DFT results

r²SCAN gives Ga3Ru4Fe (I4/mmm) (remark: metallic, and in good metals electrons carry most of the heat) a B/G ratio of 2.05, a longitudinal acoustic velocity of 6.05 km/s, a transverse speed of sound of 3.29 km/s, a mean acoustic wave velocity of 3.67 km/s, a Debye temp. of 461 K and a minimum phonon thermal conductivity of 1.3 W/m-K.